Calculated properties

At the hybrid DFT (HSE06) level, SrCaLaNbO6 in Pc shows a calculated band gap of 5.15 eV.